Simulation summary

DFT (PBEsol) run on Cu6SnWSe4S4 in Imm2, +1.6% biaxial strain in the (010) plane (remark: without LO-TO splitting) finished: highest zone-center phonon frequency = 424 cm-1
DFT (PBEsol) run on BaMgSiSn2 in I-4m2 (remark: without LO-TO splitting) finished: highest zone-center phonon frequency = 238 cm-1
SG4 run on tetragonal Cs1 K1 S1 in No. 131 (remark: without LO-TO splitting) finished: highest zone-center phonon frequency = 176 cm-1
SevenNet-0 (machine-learned potential) run on HfTiWC2 in R3m (remark: without LO-TO splitting) finished: highest zone-center phonon frequency = 572 cm-1
GFN1-xTB (tight binding) run on tetragonal Si5 Sn1 in No. 119 (remark: without LO-TO splitting) finished: highest zone-center phonon frequency = 454 cm-1
DFT (PBEsol) run on W4SiC2P in P-6m2 (remark: without LO-TO splitting) finished: highest zone-center phonon frequency = 646 cm-1
PET-OMAD-S (machine-learned potential) run on ZrNbAs in I4/mmm, +1.6% biaxial strain in the (001) plane, other dimensions held (remark: without LO-TO splitting) finished: highest zone-center phonon frequency = 236 cm-1
DFT (r2SCAN) run on orthorhombic Al2 As3 In1 in No. 44, -1.2% (001) biaxial strain (remark: without LO-TO splitting) finished: highest zone-center phonon frequency = 363 cm-1
GFN1-xTB (tight binding) run on cubic Pt7 Sb1 in No. 225 (remark: without LO-TO splitting) finished: highest zone-center phonon frequency = 196 cm-1
DFT (PBEsol) run on tetragonal Ag2 Ga1 S4 Sr1 in No. 121 (remark: without LO-TO splitting) finished: highest zone-center phonon frequency = 343 cm-1
PET-OMAD-S (machine-learned potential) run on CsCdBiCl6 in P312 (remark: without LO-TO splitting) finished: highest zone-center phonon frequency = 244 cm-1
HISS run on rhombohedral Ag1 Ca2 Pt3 in No. 166 (remark: without LO-TO splitting) finished: highest zone-center phonon frequency = 232 cm-1
r2SCAN+D3(BJ) run on trigonal Ge2 S2 Se4 Sn1 in No. 156 (remark: without LO-TO splitting) finished: highest zone-center phonon frequency = 352 cm-1
DFT (PBEsol) run on PtAl4Ge in P4/mmm (remark: without LO-TO splitting) finished: highest zone-center phonon frequency = 360 cm-1
DFT (PBEsol) run on monoclinic Co1 Cr1 Mn2 Ta2 in No. 12 (remark: without LO-TO splitting) finished: highest zone-center phonon frequency = 344 cm-1
DFT (PBEsol) run on cubic Ge2 Pt1 in No. 225, fixed PtSn2 cell (remark: without LO-TO splitting) finished: highest zone-center phonon frequency = 83 cm-1